With r²SCAN+rVV10, we obtain for the etch step *Hf + *OH + HF(g) + NH3(g) → *Hf-F + H2O(g) + NH3(g) (HF turning OH into H2O, with NH3 as the proton's relay) on hydroxylated monoclinic HfO2(-111), with 2.3 terminal OH, 2.3 bridging OH and 2.3 H2O per nm² (1.31 nm² cell) (remark: the saddle covers only a later part of the step) a hafnium-fluorine distance in the transition-state geometry, for the bond that forms of 2.03 Å, a nitrogen-hydrogen distance in the transition-state geometry, for the bond that forms of 1.04 Å, an oxygen-hydrogen distance in the transition-state geometry, for the bond that forms of 1.18 Å, a r(F-H) at the TS, bond broken of 1.68 Å, a r(N-H) at the TS, bond broken of 1.33 Å and a r(O-Hf) at the TS, bond broken of 2.22 Å.